DFT results

1. Pd2AuCu2, (001) film, about 9 Å thick ({110} on the underlying tetragonal axes), with Pt for the outermost Pd: HSEsol calculated band gap E$_g$ 0.00 eV
2. TaV5C4 in C2/m, (100) surface, 12.3 Å film: DFT (PBEsol) work function Φ 4.45 eV
3. ordered In$_{0.125}$Ga$_{0.625}$Al$_{0.25}$N in P$\bar{4}$2m, No. 111, neutral $\mathrm{V_{Al}}$ center (site 2 of 2), 32-atom host supercell: HSE06 hybrid DFT (remark: doubtful: the k-mesh, or the interpolation on it, may be too coarse) calculated maximum bandgap in the neighbourhood of the Fermi energy 1.389 eV, calculated ε(lowest unoccupied) − ε(highest occupied) 0.000 eV, total spin moment m$_s$ of the cell 1 μB, largest on-site spin moment 0.192 μB
4. CoZrGe in P4/nmm, No. 129: DFT (PBEsol) DOS within ~0.2 eV of E$_F$ 0.876 states/eV per atom, Voigt–Reuss–Hill shear modulus 89.65 GPa, E$_{VRH}$ 227.8 GPa, elastic constant C$_{11}$ 251.4 GPa, elastic constant C$_{12}$ 133.9 GPa, elastic constant C$_{13}$ 106.3 GPa